the intrinsic stacking fault on (1 1 1) with displacement vector 1/6[1 1 -2] in fcc Al by RPBE (remark: not checked against measurements) → stacking fault energy 0.115 J/m²
the extrinsic stacking fault on (1 1 1) with displacement vector 1/6[1 1 -2] on each of two planes in fcc Rh by r²SCAN (remark: not checked against measurements) → stacking fault energy 0.237 J/m²